Calculated properties

compound, method, E − E_initial [eV]
"Si: silicon with 1 B and 1 Sn added, and 3 Si removed, in charge state −1, structure 79c84b", PBEsol, -0.93